First-principles data

1. zinc-blende GaAs in F-43m, Mn on Ga's site, charge 0, spin 2, about C3v symmetry, nucleus: As with 4 Ga at 2.44 to 2.45 Å, 6.21 Å from the atom with the most spin, mean of 6 alike: PBEsol on HSE06 geometries quadrupole coupling eQVzz/h of ⁷⁵As -4.57 MHz, net spin on the atom (in its Voronoi cell) 0.007 electrons